DFT results

DFT-r2SCAN gives the (11-20) facet of rhombohedral Fe5Pt intermetallic (R-3m) (5.8 Å thin film) (remark: not the ground state) a surface formation energy of 1.4 J/m2.

DFT-PBEsol gives the orthorhombic Al3 Au2 Hf2 Ir1 Zr1(010) surface (Amm2) (17.5 Å thin film) a surface formation energy of 2.1 J/m2.

DFT-HSE06 predicts that the monoclinic Cu2 Mg1 S1 Se3 Si1(010) surface (Cm) (4.0 Å thin film) has a surface formation energy of 0.4 J/m2.

DFT-r2SCAN gives the (110) facet of orthorhombic HfTi2AlN (hafnium titanium aluminum nitride) (Cmcm) (6.0 Å thin film) a surface formation energy of 2.4 J/m2.

PET-OMAD-S (machine-learned potential) gives the (110) surface of InAlBi2 (I-42d) (9.3 Å film) a surface formation energy of 0.4 J/m2.

AM05 predicts that the (101) facet of tetragonal LaAuO (lanthanum gold oxide) (P4/nmm) (10.6 Å thin film) (remark: doubtful: it includes the strain energy of another functional's geometry) has a surface formation energy of 0.7 J/m2.

MACE-MPA-0 (machine-learned potential) gives the (110) surface of MgAg2Cu (Fm-3m) (8.9 Å film) a surface formation energy of 0.8 J/m2.

MS1 gives the tetragonal Br2 Cl4 K2 S1(101) surface (I4/m) (22.7 Å thin film) (remark: doubtful: it includes the strain energy of another functional's geometry) a surface formation energy of 0.1 J/m2.